DFT results

CoFe3Y2 in R-3m by r²SCAN → average volume per atom 16.4 Å³/atom
Cr2EuCeO6 in Imm2 by r²SCAN+U → average volume per atom 11.4 Å³/atom
MnLuLiO3 in Cmcm by r²SCAN+U → average volume per atom 14.4 Å³/atom
Sc2Ti4Ge3C3 in C2/c by r²SCAN → average volume per atom 14.2 Å³/atom
CsKCd2F6 in P4/mmm by r²SCAN → average volume per atom 17.4 Å³/atom
Pa2PI2 in P-3m1 by r²SCAN+rVV10 → average volume per atom 30.3 Å³/atom
Ca2RhPd3Sb4 in P-4m2 by r²SCAN → average volume per atom 22.4 Å³/atom
NbNaON in Pbcm by r²SCAN → average volume per atom 13.6 Å³/atom
Sn3PtPd4Sr2 in P-4m2 by r²SCAN → average volume per atom 22.3 Å³/atom
MgMnPa2O8 in C2 by r²SCAN → average volume per atom 11.7 Å³/atom
NiPtC6N6 in Fm-3m by r²SCAN → average volume per atom 20.1 Å³/atom
AsCl3 in P212121 by r²SCAN+rVV10 → average volume per atom 27.4 Å³/atom
Gd2NBr2 in P-3m1 by r²SCAN+rVV10 → average volume per atom 23.0 Å³/atom
Ga2Ir7Sr3 in R-3m by r²SCAN → average volume per atom 18.3 Å³/atom
HfCrMn in Pm by r²SCAN → average volume per atom 15.9 Å³/atom
FeMnMo in Imma by r²SCAN → average volume per atom 12.8 Å³/atom